{"compound": "a-InGaZnO4 (cooling rate 270 K/ps)", "system": "O atom (bonded to 1 Ga and 3 Zn; to 1 Ga and 2 Zn without the defect; 3.68 Å from the defect) at an O vacancy holding two H (charge +2; as one H on metal and a hydroxyl; the missing O was bonded to 1 In, 1 Ga and 2 Zn; nearest metals Ga at 1.8 Å, Zn at 2.1 Å, In at 2.3 Å, Zn at 2.5 Å and Zn at 3.3 Å)", "method": "HSE06 on r2SCAN geometries", "remark": "such values missed their lab check; a learned potential made the glass", "quadrupole coupling C_Q of ¹⁷O [MHz]": -4.05}
{"compound": "Al0.67Sc0.33N (wurtzite), La content 16.7% of cation sites", "system": "(0001) layer biaxially strained by +1%, one Al24Sc16La8N48 quasirandom cell, no configurational averaging", "method": "r2SCAN+rVV10", "remark": "the same calculation in HSE06 missed its lab check", "computed band gap (counting any defect levels) [eV]": 2.44}
{"compound": "one gold atom on an unsupported 1T-phase SnS2 monolayer with one sulfur vacancy on the upper side", "method": "HSE06+rVV10 on r2SCAN+rVV10 geometries", "remark": "not checked against measurements", "barrier to pass through the sheet from where it lands (from above) [eV]": 1.41, "barrier to pass through the sheet from where it lands (from below) [eV]": 1.26}
{"compound": "disilicon dinitride oxide (Si2N2O)", "space_group": "Cmc21, #36", "system": "C–vacancy defect pair (C_N–Va_O), q = 0, S = 1/2, approximately C1 symmetry", "method": "DD-PBE0 on HSE06 geometries", "net spin on all the C atoms [electrons]": 0.79, "net spin on all the N atoms [electrons]": 0.10, "net spin on all the O atoms [electrons]": 0.03, "net spin on all the Si atoms [electrons]": 0.07}